DFT results

- TiAu2 [P4/nmm]: HSE06 hybrid DFT theoretical band gap 0.00 eV
- GaAlN2 [R3m], +2% biaxial strain in the (0001) plane: r2SCAN meta-GGA theoretical band gap 2.99 eV
- MgZnGa [I4mm, #107]: HSE06 hybrid DFT theoretical band gap 0.00 eV
- InAl2NAs2 [Imm2], -1.5% biaxial strain in the (100) plane: HSE06 hybrid DFT theoretical band gap 0.96 eV
- Mg₃Cd₃Zn₂O₈ [P4mm, #99]: r2SCAN meta-GGA theoretical band gap 0.69 eV
- CsK₂Au₃Br₆ [C2/m, #12]: HSE06 hybrid DFT theoretical band gap 4.45 eV
- Y₂IrAgC [P4/mmm, #123]: HSE06 hybrid DFT theoretical band gap 0.00 eV
- SnGe12Si3 [P3m1], +3% biaxial strain in the (0001) plane: r2SCAN meta-GGA theoretical band gap 0.00 eV
- GaAl₂B₂N₅ [Imm2, #44]: DSH theoretical band gap 4.72 eV
- Pd2PtAl3 [P4/mmm]: HSE06 hybrid DFT theoretical band gap 0.00 eV
- Hf2BSe [R3m]: HSE06 hybrid DFT theoretical band gap 0.00 eV
- BiSbSTeSe [Cm]: HSE06+D3(BJ) theoretical band gap 0.59 eV
- NaN3 [C2/m]: HSE06 hybrid DFT theoretical band gap 5.36 eV
- PbCd₄SeTe₄ [I4/mmm, #139]: HISS theoretical band gap 0.00 eV
- Ir₇Al [Fm3̄m, #225]: DFT (PBEsol) theoretical band gap 0.00 eV
- Rb₂ScGaBr₆ [R3̄, #148]: DD-r²SCANH theoretical band gap 4.67 eV